Q: What does DFT-LDA give for Cu6SeS5 in Cm (-2.4% biaxial strain in the (010) plane)?
A: The electronic density of states near the Fermi level (within about 0.4 eV) is 0.358 states/eV per atom.

Task: estimate the LAK result for hexagonal Hf2Al3C4 in P63/mmc.
Answer: electronic density of states near the Fermi level (within about 0.4 eV) 0.091 states/eV per atom

Q: What does DFT (PBE) give for hexagonal VTaC2 in P-6 ((11-20) plane strained biaxially by -1.2%) (remark: doubtful: the average over energy may be far from the value at the Fermi level itself, and can even change the other way)?
A: The electronic density of states near the Fermi level (within about 0.4 eV) is 0.547 states/eV per atom.

Q: What does DFT (PBEsol) give for monoclinic Ge5C in P2/m?
A: The electronic density of states near the Fermi level (within about 0.4 eV) is 0.135 states/eV per atom.

Q: What does RPBE give for orthorhombic K2CoSe2 in Ibam (NSP calculation)?
A: The electronic density of states near the Fermi level (within about 0.4 eV) is 1.040 states/eV per atom.

Q: What does PBE+D3(BJ) give for Re2SSe3 in P-6m2?
A: The electronic density of states near the Fermi level (within about 0.4 eV) is 0.690 states/eV per atom.

Task: estimate the PBE+D3(BJ) result for hexagonal AlB2N3 in P-6m2.
Answer: electronic density of states near the Fermi level (within about 0.4 eV) 0.092 states/eV per atom

Q: What does optB88-vdW give for Hf3Nb5C2N6 in Amm2?
A: The electronic density of states near the Fermi level (within about 0.4 eV) is 0.335 states/eV per atom.

Task: estimate the DFT (r2SCAN) result for hexagonal AuGaSe2 in P-6m2.
Answer: electronic density of states near the Fermi level (within about 0.4 eV) 0.588 states/eV per atom

Q: What does RPBE give for orthorhombic Al3O4 in Imma (P = 1.5 GPa)?
A: The electronic density of states near the Fermi level (within about 0.4 eV) is 0.177 states/eV per atom.

Q: What does DFT (r2SCAN) give for trigonal PbSi11 in P3m1 (remark: doubtful)?
A: The electronic density of states near the Fermi level (within about 0.4 eV) is 0.094 states/eV per atom.

Task: estimate the DFT (PBE) result for wakefieldite (CeVO4) (under biaxial strain of +1.6% in the (100) plane, other dimensions fixed) (remark: doubtful).
Answer: electronic density of states near the Fermi level (within about 0.4 eV) 0.762 states/eV per atom and spin polarization near the Fermi level 86.98 %

Q: What does vdW-DF-cx give for tetragonal Ba3Mo2O7 in I4/mmm ((110) plane strained biaxially by -1%)?
A: The electronic density of states near the Fermi level (within about 0.4 eV) is 0.369 states/eV per atom, the energy relative to the unstrained structure is 2.542 meV per atom and the average in-plane stress (tensile positive) is -2.909 GPa.

Task: estimate the DFT (PBEsol) result for tetragonal CuFe2Co2Ni7 in P-4m2 (+1.12% [110]/[001] shear strain).
Answer: electronic density of states near the Fermi level (within about 0.4 eV) 0.992 states/eV per atom, spin polarization near the Fermi level -55.16 %, max. atomic spin moment ms 2.631 μB, energy relative to the unstrained structure 0.630 meV per atom and τ_shear 1.725 GPa

Task: estimate the DFT (r2SCAN) result for monoclinic LuScFe4O8 in C2/m (remark: not the ground state).
Answer: electronic density of states near the Fermi level (within about 0.4 eV) 0.330 states/eV per atom, spin polarization near the Fermi level -100 % and max. atomic spin moment ms 3.628 μB

Task: estimate the DFT (PBEsol) result for orthorhombic PbGe3Se8 in Cmmm (same cell size and shape as PbSn3Se8).
Answer: electronic density of states near the Fermi level (within about 0.4 eV) 0.850 states/eV per atom

Task: estimate the DFT (r2SCAN) result for W2Ge in Ibam.
Answer: electronic density of states near the Fermi level (within about 0.4 eV) 0.630 states/eV per atom

Q: What does rev-vdW-DF2 give for monoclinic BiNbTe4 in P21/m (P = 3 GPa)?
A: The electronic density of states near the Fermi level (within about 0.4 eV) is 0.607 states/eV per atom.

Q: What does DFT (PBE) give for Ir2NiRhAl8 in C222?
A: The electronic density of states near the Fermi level (within about 0.4 eV) is 0.435 states/eV per atom.

Task: estimate the PW91 result for HfSn3Se8 in Pm-3m.
Answer: electronic density of states near the Fermi level (within about 0.4 eV) 0.740 states/eV per atom

Q: What does PBEsol+SOC give for cubic SnTe2 in Fd-3m?
A: The electronic density of states near the Fermi level (within about 0.4 eV) is 0.611 states/eV per atom.

Task: estimate the DFT (PBEsol) result for ZnFe2Se4 in Fd-3m (remark: not the ground state).
Answer: electronic density of states near the Fermi level (within about 0.4 eV) 0.919 states/eV per atom, spin polarization near the Fermi level -69.68 % and max. atomic spin moment ms 0.954 μB

Task: estimate the DFT (PBEsol) result for Sn2C in P3m1.
Answer: electronic density of states near the Fermi level (within about 0.4 eV) 0.264 states/eV per atom

Task: estimate the DFT (PBEsol) result for hexagonal Ta2NbP3 in P-62c.
Answer: electronic density of states near the Fermi level (within about 0.4 eV) 0.373 states/eV per atom, Voigt–Reuss–Hill shear modulus 53.94 GPa, Hill Young's modulus EH 146.0 GPa, C11 205.7 GPa, C12 142.9 GPa and C13 130.9 GPa